DFT results

compound & symmetry & system & theory & remark & specific surface energy [J m-2] \\
\hline
Zn$_{5}$In$_{2}$S$_{8}$(120) surface & P2, no. 3 & - & DFT-r2SCAN & may be polar & 0.6 \\
HfTi$_{3}$N$_{4}$(010) surface & Cmmm, no. 65 & - & DFT-PBEsol & - & 1.5 \\
Co$_{5}$Ir$_{2}$(111) surface & C2/m, no. 12 & - & DFT-r2SCAN & - & 2.4 \\
Ti$_{4}$AlC$_{3}$(10$\bar{1}$0) surface & P6$_{3}$/mmc, no. 194 & - & DFT-r2SCAN & - & 2.1 \\
Cs2NaBiCl6 & Fm-3m & (100) surface & r2SCAN+rVV10 & - & 0.3 \\
BaSrPb$_{2}$O$_{6}$(100) surface & Pmc2$_{1}$, no. 26 & - & DFT-r2SCAN & may be polar & 0.9 \\
In$_{3}$AsP$_{2}$(13$\bar{3}$) surface & Cc, no. 9 & - & DFT-r2SCAN & - & 0.7 \\
Ti$_{5}$Si$_{2}$C$_{3}$ MAX phase(01$\bar{1}$2) surface & - & - & DFT-r2SCAN & - & 2.0 \\
Zr$_{6}$MnZn$_{5}$(123) surface & Immm, no. 71 & no spin & DFT-r2SCAN & - & 1.8 \\
full-Heusler Fe$_{2}$TiSn(311) surface & - & - & DFT-r2SCAN & - & 1.8 \\
NbTe5 & Cmcm & (010) surface & r2SCAN+rVV10 & - & 0.1 \\
SrAu$_{3}$Ga$_{4}$(101) surface & P4/mmm, no. 123 & - & DFT-r2SCAN & - & 0.9 \\
KSbS2 & C2/c & (22-1) surface & r2SCAN+rVV10 & - & 0.3 \\
Sr$_{4}$V$_{4}$O$_{11}$(101) surface & C2/m, no. 12 & - & DFT-r2SCAN & - & 1.1 \\
YInSe$_{3}$(010) surface & Cmc2$_{1}$, no. 36 & - & r2SCAN+rVV10 & - & 0.1 \\
LaMn6Ge6 & Cmmm & (011) surface & DFT-r2SCAN & - & 1.0 \\
Cu2CdSiTe2S2 & Fmm2 & (111) surface & DFT-r2SCAN & - & 0.3 \\
PbSnO$_{3}$(11$\bar{2}$9) surface & R$\bar{3}$, no. 148 & - & r2SCAN+rVV10 & - & 0.2 \\
Ca$_{3}$Au$_{2}$Ge$_{3}$(021) surface & Cmcm, no. 63 & - & DFT-r2SCAN & perhaps lowered by a distortion & 0.9 \\
SrSn$_{3}$Se$_{4}$(111) surface & Pm, no. 6 & - & DFT-r2SCAN & - & 0.3 \\
Cu$_{2}$ZnSnTe$_{2}$Se$_{2}$(100) surface & C2, no. 5 & - & DFT-r2SCAN & - & 0.3 \\
YMgSn(112) surface & I4/mmm, no. 139 & - & DFT-r2SCAN & - & 0.9 \\
SmMoO$_{4}$F(100) surface & P2$_{1}$/c, no. 14 & - & DFT-r2SCAN & - & 0.6 \\
Ca$_{2}$NiPd$_{2}$(010) surface & Cmce, no. 64 & no spin & DFT-r2SCAN & - & 1.0 \\